Computed values

| Formula | System | Theory | Remark | Result |
|---|---|---|---|---|
| monoclinic HfO2 | Hf-vacancy-assisted migration of Hf-site Si, q=-4 | RPA+ on HSE06's orbitals | this method missed its lab check | migration barrier (along [1 -1 -1]) 4.95 eV |
| bulk 2H-MoS2 | S-vacancy-assisted migration of S-site N, q=-1, unpaired electrons: 2 | CCSD(T) embedded in RPA+ | The program warned of gap_may_close, lost_moment and saved_state_not_lowest; The region's orbitals weren't clearly set apart from the rest in both structures, so the two regions may not be alike; The program warned of embedding_open_shell_cut, embedding_orbital_count_uncertain, gap_may_close and lost_moment; this method missed its lab check | migration barrier (within the (0 0 1) plane) 2.57 eV |